Simulation summary

trigonal Zn2SnPbW2O12 (P-3), lattice parameters set to Zn2SnGeW2O12 values; M11; computed Eg: 8.5 eV
monoclinic C20H12N4S4 (C2/c), pressure: 3 GPa; DD-RSH-CAM; computed Eg: 2.3 eV
cubic K2BiRuO6 (Fm-3m); r²SCAN; computed Eg: 0.0 eV
tetragonal MnFe8Pt3Pd4 (P4mm), lattice parameters set to MnFe8Co3Pd4 values; optB88-vdW; computed Eg: 0.0 eV
monoclinic BaLaFeSnO6 (Pc); HSE06 (remark: not the ground state); computed Eg: 3.2 eV
trigonal W3ReMn8 (P3m1); PBEsol; computed Eg: 0.0 eV
RbAlBiH (P3m1); SG4; computed Eg: 0.6 eV
rhombohedral InGa3Al2N6 (R3), -1% equibiaxial strain in (11-20); HSE06@PBE; computed Eg: 3.3 eV
Ca2Mg2AgAu3Zn2 (C2); v2-sregTM; computed Eg: 0.0 eV
tetragonal ordered Sn0.125Ge0.125Si0.75 (I-4), +2.4% equibiaxial strain in (100); LDA (remark: doubtful: the gap is so narrow that the bands may be crossed or inverted); computed Eg: 0.1 eV
rhombohedral Zr5In2C3 (R-3m); PBEsol; computed Eg: 0.0 eV
tetragonal CsRb3Pd2H8 (P-4), pressure: 1 GPa; HSEsol; computed Eg: 4.2 eV